Simulation summary

## Al3Co2Ga3Pt2 [Pm, No. 6]
DFT (PBE) results
electronic density of states near the Fermi level (within about 0.4 eV): 0.492 states/eV per atom

## C3Ta2Zr [C2/m, No. 12]
DFT (PBEsol) results
electronic density of states near the Fermi level (within about 0.4 eV): 0.294 states/eV per atom

## CdCoO2 [R-3m]
vdW-DF2 results
electronic density of states near the Fermi level (within about 0.4 eV): 0.616 states/eV per atom
spin polarisation near the Fermi level: -87.86 %
highest spin moment of any atom: 2.570 μB

## C2N3Ta2W3 [P3m1, No. 156]
PW91 results
electronic density of states near the Fermi level (within about 0.4 eV): 0.175 states/eV per atom

## C3HfTa2 [P-3m1, No. 164]
DFT-LDA results
electronic density of states near the Fermi level (within about 0.4 eV): 0.290 states/eV per atom

## ZrWN2 [P-6], Ti substituting for Zr (6-fold site), 11.1% Ti
DFT (PBE) results
electronic density of states near the Fermi level (within about 0.4 eV): 0.164 states/eV per atom

## CHfNZr [R3m, No. 160], neutral vacancy on the carbon sublattice, 28-atom cell
DFT (PBEsol) results
electronic density of states near the Fermi level (within about 0.4 eV): 0.261 states/eV per atom

## Cu4KSe3 [P4/mmm, No. 123], barium atom occupying a potassium lattice site, 1 in 4
r2SCAN meta-GGA results
electronic density of states near the Fermi level (within about 0.4 eV): 0.387 states/eV per atom

## TaNb2Co8Al [Cm]
DFT (PBEsol) results
electronic density of states near the Fermi level (within about 0.4 eV): 0.703 states/eV per atom
mixing enthalpy with respect to C2/m Ta3Co8Al and C2/m Nb3Co8Al: 0.465 meV/atom

## InMg5 [P-62m, No. 189], cadmium atom occupying an indium lattice site, 1 in 6
r2SCAN meta-GGA results
remark: doubtful
electronic density of states near the Fermi level (within about 0.4 eV): 0.343 states/eV per atom

## tetragonal hafnium dihydride, neutral vacancy on the hafnium sublattice, 48-atom cell
optB86b-vdW results
electronic density of states near the Fermi level (within about 0.4 eV): 0.209 states/eV per atom

## MoNbSe4 [P-6m2, No. 187]
optB88-vdW results
electronic density of states near the Fermi level (within about 0.4 eV): 0.396 states/eV per atom

## LaY [R3m, No. 160], neutral vacancy on the lanthanum sublattice (site 2 of 3), 24-atom cell
r2SCAN meta-GGA results
electronic density of states near the Fermi level (within about 0.4 eV): 1.516 states/eV per atom

## B2 AlIr [Pm-3m]
DFT (PBEsol) results
remark: doubtful
electronic density of states near the Fermi level (within about 0.4 eV): 0.258 states/eV per atom

## CGe2Sn2 [Cm, No. 8], indium atom occupying a tin lattice site (site 2 of 4), 25% In
DFT (PBE) results
electronic density of states near the Fermi level (within about 0.4 eV): 0.149 states/eV per atom

## InLiO [P4/mmm, No. 123], magnesium atom occupying a lithium lattice site, under -1.5% of biaxial strain in the (001) plane (on the ordered crystal's own axes), 12.5% Mg
DFT (PBEsol) results
electronic density of states near the Fermi level (within about 0.4 eV): 0.130 states/eV per atom

## hexagonal GeSb2Te4 [R-3m], neutral Ge vacancy, 28-atom cell
optB88-vdW results
electronic density of states near the Fermi level (within about 0.4 eV): 0.463 states/eV per atom

## Al5Mg2 [I4/mmm, No. 139], silver atom occupying a magnesium lattice site, 1 in 10
DFT (PBE) results
electronic density of states near the Fermi level (within about 0.4 eV): 0.356 states/eV per atom

## C5Si3V2 [P3m1, No. 156], neutral carbon-on-silicon antisite (site 2 of 3), 40-atom cell
DFT-LDA results
electronic density of states near the Fermi level (within about 0.4 eV): 0.400 states/eV per atom
net spin magnetization integrated over the cell: 0.000 μB
highest spin moment of any atom: 0.000 μB

## MoSeTe3V [P3m1, No. 156], antimony atom occupying a tellurium lattice site (site 1 of 3), 1 in 12
rev-vdW-DF2 results
electronic density of states near the Fermi level (within about 0.4 eV): 0.581 states/eV per atom
spin polarisation near the Fermi level: -14.15 %
net spin magnetization integrated over the cell: 3.12 μB
highest spin moment of any atom: 0.782 μB

## Hf2SSe2Te [P3m1, No. 156], neutral hafnium interstitial, under +1.2% of biaxial strain in the (0001) plane (on the ordered crystal's own axes), 24-atom cell
DFT-LDA results
electronic density of states near the Fermi level (within about 0.4 eV): 0.330 states/eV per atom

## ZrIrNi2Si4 [Pm]
DFT (PBE) results
electronic density of states near the Fermi level (within about 0.4 eV): 0.373 states/eV per atom

## HfN4Nb2Ta [Pmm2, No. 25], neutral vacancy on the hafnium sublattice, 32-atom cell
DFT-LDA results
electronic density of states near the Fermi level (within about 0.4 eV): 0.302 states/eV per atom

## α-Ti [P63/mmc]
r2SCAN meta-GGA results
electronic density of states near the Fermi level (within about 0.4 eV): 1.159 states/eV per atom